| formula | functional | γ_int [J m-2] |
|---|---|---|
| Dy/GaAs (110) | r2SCAN | -5.00 |
| NbAl3/c-BN (001) | r2SCAN | 3.36 |
| YB2/6H-SiC (0001) | r2SCAN | 1.65 |
| ZrB12/ZnO (0001) | r2SCAN | -1.03 |
| Er5Si3/Si (111), with Ge segregation | r2SCAN | 0.37 |
| Nb3Ga/InGaP2 (110) | r2SCAN | 0.33 |
| SrSi/InGaAs2 (001) | r2SCAN | -0.86 |
| ScNi2/AlN (0001) | r2SCAN | 1.69 |
| Mo3S4/β-Ga2O3 (-201) | r2SCAN | 1.64 |
| PtGa2/Si (001) | r2SCAN | 0.76 |
| Nb6C5/InGaP2 (001) | r2SCAN | 0.67 |
| LaIr2/c-BN (001) | r2SCAN | 3.03 |
| Ti3Cu4/c-BN (001) | r2SCAN | 2.53 |
| Y on H-terminated diamond(111) | r2SCAN | 0.01 |
| TiGe2 on H-terminated diamond(001) | r2SCAN | 1.48 |
| Zr3Au/Si (110) | r2SCAN | -0.76 |
| NiSi/Si (001), with Be segregation | r2SCAN | 1.33 |
| TaSi2 on InAlAs2(001) | r2SCAN | 1.54 |
| CoZn13/α-Ga2O3 (0001) | r2SCAN | 1.03 |
| Ni3Ga on GaN(10-10) | r2SCAN | 1.75 |
| VRh3 on SiGe(110) | r2SCAN | -1.05 |
| Sc3FeC4/ZnO (0001) | r2SCAN | -4.73 |
| Hf3Ge2/CdSe (0001) | r2SCAN | 0.01 |
| Y3Si5/Si (001), with Be segregation | r2SCAN | 1.01 |